Calculated properties

ωB97X-D3(BJ) predicts that the activated complex in the gas-phase conversion of MoCl₅ and Si(OH)(OSiH₃)₃ into Mo(OSi(OSiH₃)₃)Cl₄ and HCl (doublet path; second reactant: a molecular model of a lone silanol; surface modeled: silica) has a breaking Mo–Cl bond length of 2.62 Å, a Mayer bond order for the Mo-Cl bond being cleaved of 0.59, a breaking H–O bond length of 1.28 Å, a Mayer bond order for the H-O bond being cleaved of 0.30, an interatomic distance R(Mo-O) of the incipient bond of 1.97 Å and a Mayer bond order of the forming Mo-O bond of 0.66.

ωB97X-D3(BJ) predicts that the saddle point for the gas-phase MoCl₅ + SiHCl₃ → Mo(SiCl₃)Cl₄ + HCl silylation reaction (doublet path) has a breaking Mo–Cl bond length of 2.60 Å, a Mayer bond order for the Mo-Cl bond being cleaved of 0.65, a breaking H–Si bond length of 1.72 Å, a Mayer bond order for the H-Si bond being cleaved of 0.30, an interatomic distance R(Mo-Si) of the incipient bond of 2.81 Å and a Mayer bond order of the forming Mo-Si bond of 0.56.